When Zr2SSeTe2 in P3m1 (-1% uniaxial deformation along [11-20]) is calculated with r²SCAN+D3(BJ), the cell length a is 3.850 Å, the unit-cell parameter c is 12.87 Å, the density is 5.549 g cm⁻³, the mean NN distance is 2.712 Å, the shortest Zr nearest-neighbour distance is 2.558 Å and the maximum first-shell bond length around zirconium is 2.909 Å.
We ran HSE12s on Sc4Ga3N7 in R3m and found that its average volume per atom is 10.4 A^3/atom.
We ran PET-OMAD-S (machine-learned potential) on ordered AlAs0.4Sb0.6 in R3m (remark: without LO-TO splitting) and found that its highest optical phonon frequency at Γ is 353 1/cm.
When Sn5C in P3m1 is calculated with DFT-PBEsol, the average volume per atom is 28.2 A^3/atom.
When ZnCd2Se2Te in I-4m2 is calculated with Stillinger-Weber (force field), the average volume per atom is 27.8 A^3/atom.
We ran DFT-r2SCAN on CmPd2 in Fd-3m (remark: not the ground state) and found that its D(E) averaged from about 0.2 eV below to about 0.2 eV above EF is 0.376 states/eV per atom, its spin polarization near the Fermi level is 21.71 %, its isotropic shear modulus μ (Hill approximation) is 41.89 GPa, its Hill Young's modulus EH is 113.3 GPa, its C11 is 163.6 GPa and its C12 is 109.9 GPa.
When SnCuSr in P63/mmc (cell parameters taken from SrCuGe) is calculated with HSE03, the calculated Eg is 0.00 eV.
We ran BEEF-vdW on MoTiS3Se in P3m1 (uniaxial [11-20] strain of +2.25%, laterally clamped) and found that its D(E) averaged from about 0.2 eV below to about 0.2 eV above EF is 0.405 states/eV per atom, its strain energy is 4.415 meV per atom and its σ (uniaxial, tension positive) is 3.165 GPa.
When Al4Cu3Ru in Cmmm is calculated with DFT-PBEsol, the B0 is 153 GPa.
When MgCa2S3 in P-3m1 is calculated with SCAN, the electron effective mass is 0.45 m0.
We ran rVV10 on MoNbS3Se in P3m1 and found that its cell length a is 3.332 Å, its unit-cell parameter c is 12.45 Å, its density is 5.049 g cm⁻³ and its mean NN distance is 2.492 Å.
We ran MS-PBEl on wurtzite zinc monosulfide in P63mc (-1.2% uniaxial deformation along [11-20]) and found that its calculated min. direct gap is 2.558 eV. Experimentally, unstrained ZnS (2H, P63mc) has a band gap of 3.91 eV (2 K, gap at Gamma).
We ran optPBE-vdW on zinc tin antimonide (ZnSnSb2) in I-42d ((001) biaxial strain, ε = +2.4%) and found that its frequency of the lowest Γ-point optical mode (negative values denote imaginary frequencies) is 40.78 1/cm.
When Al3Cu4Ti in I4/mmm is calculated with DFT-r2SCAN, the formation energy is -0.24 eV/atom.
We ran DFT (LDA) on Bi2S2Se in Immm (remark: doubtful) and found that its hole effective mass (harmonic mean over directions) is 0.189 m0.
When Nb2AlTiO8 in C222 is calculated with AM05, the calculated Eg is 0.00 eV.
We ran DFT-PBEsol on SrCa3Ag in Pm-3m and found that its direction-averaged ρλ is 27.42 10⁻¹⁶ Ω m², its VRH Poisson's ratio is 0.287, its isotropic aggregate VP is 3.700 km/s, its speed of sound (shear waves, polycrystal) is 2.023 km/s and its Debye temperature derived from elastic moduli is 197.1 K.
When AgICl6 in Fm-3m is calculated with DFT-PBEsol, the isotropic aggregate VP is 3.962 km/s, the speed of sound (shear waves, polycrystal) is 1.826 km/s and the Debye temperature derived from elastic moduli is 191.7 K.
We ran DFT-r2SCAN on GeSi2 in P-3m1 ((0001) biaxial strain, ε = +3%) and found that its out-of-plane strain normal to (0001) is -0.999 %.
We ran rev-vdW-DF2 on RuPb4P4 in P1 and found that its D(E) averaged from about 0.2 eV below to about 0.2 eV above EF is 0.260 states/eV per atom.
We ran DFT (LDA) on Al2InNP2 in Cm and found that its formation energy is -0.60 eV/atom.
When CaS2 in C2/c is calculated with DD-r²SCANH, the calculated Eg is 2.69 eV.
We ran DFT (LDA) on Ir5Pt3 in P4/mmm (at 7.5 GPa) and found that its average volume per atom is 14.0 A^3/atom.
When Zr4Ge2CN in P-3m1 is calculated with DFT-HSE06, the frequency of the lowest Γ-point optical mode (negative values denote imaginary frequencies) is 82.05 1/cm.